Simulation summary

- gaseous Cr(CO)5(CNMe), name: pentacarbonyl(methyl isocyanide)chromium: binary-encounter-Bethe (BEB) theory on G0W0 levels//ωB97X-D3(BJ) (remark: not checked against measurements) total electron-impact ionization cross section at 8 eV 0.175 Å², total electron-impact ionization cross section at 10 eV 0.906 Å², total electron-impact ionization cross section at 12 eV 1.58 Å², total electron-impact ionization cross section at 15 eV 2.96 Å², total electron-impact ionization cross section at 20 eV 7.77 Å², total electron-impact ionization cross section at 30 eV 15.9 Å²